First-principles data

O on N's site with added H near the interface of Al2O3 on GaN(0001), 0.9 Å into the GaN from interface 1, the Ga face, (0001), of GaN against Al2O3; r2SCAN (remark: one site in one model; shallow levels aren't counted); stable charge state q at E_F = E_V (GaN) 2 e; equilibrium charge state with E_F at the conduction band edge of GaN 0.00 e